First-principles data

At the HSE06 on r²SCAN geometries level, a Ga atom (neighbours O at 1.85, 1.89, 1.95 and 2.03 Å; H at 1.74 Å; nearest metal Ga at 2.88 Å; 1.74 Å from the defect) at an O vacancy holding two H (charge 0; as two H on metals; the missing O was bonded to 2 In and 2 Ga; nearest metals Ga at 1.8 Å, In at 2.1 Å, Ga at 2.4 Å, In at 2.5 Å and In at 3.6 Å) in melt-quenched amorphous InGaZnO₄ (quench rate 270 K/ps) (remark: such values missed their lab check; a learned potential made the glass) shows a quadrupole coupling C_Q of ⁷¹Ga of -5.9 MHz and a field-gradient asymmetry η of 0.78.